First-principles data

Compound; Symmetry; System; Functional; Result
LaGaO₃; Imma, No. 74; +0.75% uniaxial deformation along [001]; DFT (PBE); "longest distance from La to its first shell of neighbours 2.515 Å; mean transverse strain -0.230 %"
LaAg₂; Imma, No. 74; +1% (010) biaxial strain; DFT (PBEsol); "longest distance from La to its first shell of neighbours 3.570 Å; strain normal to the (010) plane -1.568 %"
La2Ag3Pd3Al4; Amm2; -; DFT (PBE); longest distance from La to its first shell of neighbours 3.683 Å
La₂Lu₂N₃F₃; Pm, No. 6; +1% (001) biaxial strain; DFT (r2SCAN); "longest distance from La to its first shell of neighbours 2.739 Å; strain normal to the (001) plane -1.023 %"
La₃Al₃N₂O₆; Cm, No. 8; +1.5% uniaxial deformation along [010]; DFT (PBEsol); "longest distance from La to its first shell of neighbours 2.661 Å; mean transverse strain -0.430 %"
KLaSi₄; Pmmm, No. 47; +2% (100) biaxial strain; DFT (PBE); "longest distance from La to its first shell of neighbours 3.428 Å; strain normal to the (100) plane -0.928 %"
LaF3; Pnma; -1% uniaxial strain along [100]; DFT (PBE); "longest distance from La to its first shell of neighbours 2.584 Å; mean transverse strain 0.450 %"